When an H that isn't a hydroxyl's at interstitial H (charge 0; with a neutral H atom or a hole on O) in amorphous InGaZnO4 generated with a cooling rate of 270 K/ps is calculated with r2SCAN (remark: a learned potential made the glass; such forms are almost never the stable ones; some sites aren't minima in HSE06; most sites ionize in HSE06), the isotropic ¹H hyperfine coupling (mean over 8 sites) is 775 MHz, the isotropic ¹H hyperfine coupling (lowest of 8 sites) is 527 MHz, the isotropic ¹H hyperfine coupling (highest of 8 sites) is 1005 MHz and the scatter (1σ) of the isotropic ¹H hyperfine coupling (over 8 sites) is 176 MHz.